{"formula": "HfIr2", "sg": "I41/amd", "xc": "PBEsol", "density [g/cm^3]": 19.83, "energy above the convex hull of competing phases [meV per atom]": -15, "density of states at the Fermi energy [per eV per atom]": 0.60}
{"formula": "CoPd3Si8", "sg": "Pm-3m", "xc": "r²SCAN", "density [g/cm^3]": 5.58, "energy above the convex hull of competing phases [meV per atom]": 136, "cohesive energy per atom [eV per atom]": 4.75, "density of states at the Fermi energy [per eV per atom]": 0.20}
{"formula": "Cu2SiSe3", "sg": "Cc", "xc": "r2SCAN+rVV10", "density [g/cm^3]": 5.32, "energy above the convex hull of competing phases [meV per atom]": 17, "cohesive energy per atom [eV per atom]": 3.87, "observed": "density = 5.15 g/cm³ (β, monoclinic)"}
{"formula": "Gd2BeSi3", "sg": "Fmmm", "xc": "r²SCAN", "density [g/cm^3]": 6.16, "energy above the convex hull of competing phases [meV per atom]": -8, "cohesive energy per atom [eV per atom]": 5.01, "density of states at the Fermi energy [per eV per atom]": 0.22}
{"formula": "β-V2O5", "xc": "r2SCAN+D4", "density [g/cm^3]": 3.82, "energy above the convex hull of competing phases [meV per atom]": 24, "observed": "V2O5 (Pmmn): density = 3.357 g/cm³"}
{"formula": "Ti4CdC3", "sg": "P63/mmc", "xc": "r²SCAN", "density [g/cm^3]": 5.62, "energy above the convex hull of competing phases [meV per atom]": 8, "cohesive energy per atom [eV per atom]": 6.17, "density of states at the Fermi energy [per eV per atom]": 0.26}
{"formula": "InGeSe", "sg": "R-3m", "xc": "r²SCAN", "density [g/cm^3]": 5.23, "energy above the convex hull of competing phases [meV per atom]": 5, "cohesive energy per atom [eV per atom]": 3.38}
{"formula": "Cu2MgGeSe4", "sg": "I-42m", "xc": "r2SCAN+rVV10", "density [g/cm^3]": 5.02, "energy above the convex hull of competing phases [meV per atom]": 24, "cohesive energy per atom [eV per atom]": 3.68}